Calculated properties

crystal, space group, case, method, remark, E_surf [J/m²]
AlWMo, I4mm, "(100) surface, 8.1 Å film", PET-OMat-S (machine-learned potential), -, 2.8
cubic CuPd2Li, No. 225, "(110) face, 10.6 Å film", PET-MAD-S 1.6 (machine-learned potential), -, 1.4
marcasite FeTe2, -, "(001) face, 9.7 Å film", PBE, doubtful, 1.0
trigonal CrZrCN, No. 156, "(11-20) face, 7.6 Å film", PET-OMat-S (machine-learned potential), -, 1.1
LiCaAlF6, P312, "(11-20) surface, 10.0 Å film", PET-OMAD-S (machine-learned potential), -, 0.7
CsCl-type RuSc, -, "(110) face, 9.0 Å film", LDA (VWN), doubtful: it includes the strain energy of another functional's geometry, 2.2
trigonal Cu5Pt, No. 164, "(10-10) face, 6.8 Å film", r2SCAN, doubtful: it includes the strain energy of another functional's geometry, 1.7
trigonal PtK2Si2, No. 164, "(11-20) face, 11.5 Å film", PBEsol, doubtful: it includes the strain energy of another functional's geometry, 0.2
L12 ScAl3, Pm-3m, "(111) surface, 7.1 Å film", PET-OMat-S (machine-learned potential), -, 1.1
chalcopyrite SnCdP2, No. 122, "(110) face, 8.3 Å film", PBEsol, -, 0.7
tetragonal ordered CdSe0.5Te0.5, No. 129, "(100) face, 4.2 Å film", PET-OMat-S (machine-learned potential), -, 0.2
monoclinic Co2Fe5, No. 12, "(110) face, 7.7 Å film", MEAM (force field), -, 2.4